rhombohedral RhIr3LaCa (#166), on the lattice of SrCaIr3Rh by BLYP → density of states within about 0.4 eV of the Fermi level 0.788 states/eV per atom
rhombohedral TiZrMg2O6 (#146), +1% biaxial strain in the (11-20) plane by r2SCAN → volume 10.9 Å³/atom
trigonal CaAt2 (#164), +1% biaxial strain in the (0001) plane by HSE06+D3 → volume 45.4 Å³/atom
rhombohedral Ag2KAsCl6 (#148) by PBEsol → density 3.225 g/cm³, mean distance to the nearest neighbour 2.593 Å, lattice constant a 6.671 Å, lattice constant c 21.74 Å, mean distance from the As site to its 6 nearest neighbours 2.501 Å